{"formula": "CsMn₂Be₂As₃", "sg": "P4mm", "xc": "r2SCAN+rVV10", "magnetic moment [Bohr magnetons per atom]": 0.0}
{"formula": "NaFe₅O₈", "sg": "F4̄3m", "xc": "r2SCAN+U", "mass density [g/cm^3]": 4.59, "energy relative to competing phases [meV per atom]": 71}